Computed values

R-diniobium pentoxide, [001] axis strained uniaxially by -3% | BLYP (remark: doubtful) | lowest Γ-point phonon frequency excluding acoustic modes (imaginary reported as negative): 83.34 cm⁻¹
aluminium orthovanadate (AlVO4) [F-43m] | DFT (LDA) | lowest Γ-point phonon frequency excluding acoustic modes (imaginary reported as negative): 25.45 cm⁻¹
ScAg3As2O8 [C2/m], at 6 GPa | hybrid DFT (HSE06) | lowest Γ-point phonon frequency excluding acoustic modes (imaginary reported as negative): -34.93 cm⁻¹
B2 F8 V1 [C2/m] | HSE06+D3(BJ) | lowest Γ-point phonon frequency excluding acoustic modes (imaginary reported as negative): 69.26 cm⁻¹
sodium zinc arsenate (NaZnAsO4) [I-4] | PET-OMat-S+D3(BJ) (machine-learned potential) | lowest Γ-point phonon frequency excluding acoustic modes (imaginary reported as negative): 141.8 cm⁻¹ | directionally averaged lattice thermal conductivity κ_L at 300 K: 4.145 W m⁻¹ K⁻¹ | 300 K lattice thermal conductivity (LTC) transverse to the c axis: 4.368 W m⁻¹ K⁻¹ | lattice thermal conductivity in the c direction at 300 K: 3.699 W m⁻¹ K⁻¹ | orientation-averaged phonon thermal conductivity at 300 K for isotopically pure material: 4.161 W m⁻¹ K⁻¹
ordered Mg0.25Cd0.75S0.5Se0.5 [R3m] | hybrid DFT (HSE06) | lowest Γ-point phonon frequency excluding acoustic modes (imaginary reported as negative): 31.51 cm⁻¹
silicon(IV) fluoride (SiF4) [I-43m], at 8 gigapascals | r2SCAN+D3(BJ) (remark: doubtful) | lowest Γ-point phonon frequency excluding acoustic modes (imaginary reported as negative): 230.9 cm⁻¹
sodium triniobate (NaNb3O8) [C2/c] | MACE-MPA-0 (machine-learned potential) | lowest Γ-point phonon frequency excluding acoustic modes (imaginary reported as negative): 65.57 cm⁻¹
Fe1 Mn1 Mo2 [F-43m] | MACE-MPA-0 (machine-learned potential) | lowest Γ-point phonon frequency excluding acoustic modes (imaginary reported as negative): 195.8 cm⁻¹
SnPb3Se3Te [R3m] | hybrid DFT (HSE06) | lowest Γ-point phonon frequency excluding acoustic modes (imaginary reported as negative): 34.95 cm⁻¹
Cl1 O3 Tl1 [R3m] | DFT (r2SCAN) | lowest Γ-point phonon frequency excluding acoustic modes (imaginary reported as negative): 55.89 cm⁻¹ | mean electronic dielectric constant ε_∞: 3.223 | static refractive index n(0) averaged over directions: 1.795 | birefringence Δn (n_e − n_o): -0.133
ordered KCaAs0.5P0.5 [P-4m2] | PET-OMat-S (machine-learned potential) | lowest Γ-point phonon frequency excluding acoustic modes (imaginary reported as negative): 56.05 cm⁻¹
Ca3SrO4 [Cmmm] | MACE-MPA-0 (machine-learned potential) | lowest Γ-point phonon frequency excluding acoustic modes (imaginary reported as negative): 136.4 cm⁻¹
Mo1 Pd3 [R-3m] | DFT (r2SCAN) | lowest Γ-point phonon frequency excluding acoustic modes (imaginary reported as negative): 69.48 cm⁻¹
ZrNbMo [I4mm] | MACE-MPA-0 (machine-learned potential) | lowest Γ-point phonon frequency excluding acoustic modes (imaginary reported as negative): 127.8 cm⁻¹
ordered Ga0.25In0.75As [P-3m1], shear strain of +4.5% between the [1-100] and [0001] directions | CHGNet 0.3.0 (machine-learned potential) | lowest Γ-point phonon frequency excluding acoustic modes (imaginary reported as negative): -123.4 cm⁻¹
Al3 Mg1 Ru2 [P4/mmm] | MACE-MPA-0 (machine-learned potential) | lowest Γ-point phonon frequency excluding acoustic modes (imaginary reported as negative): 95.60 cm⁻¹
CdPd2Cu [Fm-3m] | AM05 | lowest Γ-point phonon frequency excluding acoustic modes (imaginary reported as negative): 144.6 cm⁻¹
Ga1 Ru8 [I4/mmm], fixed Cu8Ga cell | DFT (PBEsol) | lowest Γ-point phonon frequency excluding acoustic modes (imaginary reported as negative): 192.3 cm⁻¹
Cu1 La1 Lu2 [P4mm] | DFT (PBEsol) | lowest Γ-point phonon frequency excluding acoustic modes (imaginary reported as negative): 64.86 cm⁻¹
Sb2 Se2 Te1 [R-3m] | r2SCAN+D3(BJ) | lowest Γ-point phonon frequency excluding acoustic modes (imaginary reported as negative): 52.70 cm⁻¹
Ni1 Ti2 W1 [Fm-3m], [001] axis strained uniaxially by +1% | hybrid DFT (HSE06) | lowest Γ-point phonon frequency excluding acoustic modes (imaginary reported as negative): 192.4 cm⁻¹
B4 N1 P2 Sb1 [P-4m2] | DFT (PBEsol) | lowest Γ-point phonon frequency excluding acoustic modes (imaginary reported as negative): -200.0 cm⁻¹
coesite (SiO2) [C2/c], -1.2% biaxial strain in the (100) plane | DFT (PBEsol) | lowest Γ-point phonon frequency excluding acoustic modes (imaginary reported as negative): 71.83 cm⁻¹ | mean electronic dielectric constant ε_∞: 2.701 | static refractive index n(0) averaged over directions: 1.643; vs lab value: unstrained SiO2 (amorphous): electronic permittivity = 2.13; unstrained SiO2 (moganite, C2/c): refractive index = 1.52 (at 589 nm, mean index)